Calculated properties

crystal; symmetry; functional; remark; top optical phonon [cm⁻¹]
Mg2SnO4; Imma; SevenNet-l3i5 (machine-learned potential); without LO-TO splitting; 680
Sn5S2SeTe2; #12; PET-OMat-S (machine-learned potential); without LO-TO splitting; 163